Simulation summary

Crystal & Space group & Case & Method & Surface energy σ [J/m^2] \\
\hline
NiCuAl & P-3m1 & (11-20) surface, no spin & DFT-r2SCAN & 1.76 \\